Simulation summary

MgTaSbO6 (space group Pbcn) by r²SCAN+rVV10 => density 7.08 g/cm³, energy above competing phases 15 meV/atom, cohesive energy 5.93 eV/atom
monoclinic NaMoSi₂O₆ (space group C2/c) by r2SCAN => formation energy -2.59 eV/atom